{"formula": "Ir(CH2CHCH2)3 adsorbed on Ir(211) precovered with 5.5 H per nm²", "case": "1.82 nm² cell", "xc": "rev-vdW-DF2", "shortest adsorbate-surface Ir-Ir bond length [angstrom]": 2.73, "closest C(ads)–Ir(surf) contact [angstrom]": 2.08, "closest H(ads)–Ir(surf) contact [angstrom]": 1.97, "longest C-C bond length in the adsorbate [angstrom]": 1.50, "maximum Ir-C bond length within the adsorbate [angstrom]": 2.27, "r(C–H) within the adsorbate [angstrom]": 1.15}